Computed values

RPBE//r²SCAN+rVV10 gives the etch step *RuO3 + *F → RuO3F(g) (the Ru is an adatom, and takes F from the terrace) on Ru(0001) with 1.0×10¹⁴ cm⁻² F adsorbed on the terrace (A = 1.01 nm² per surface cell) (remark: not checked against measurements; a structure isn't fully relaxed) a reaction energy (to the adsorbed product in its lowest form found) of 0.46 eV. optB88-vdW//rev-vdW-DF2 gives the reaction MoI2* + H* → MoI* + HI* on Mo(321) (remark: this method puts whole depositions too far uphill) a reaction energy (each species adsorbed separately) of 2.52 eV.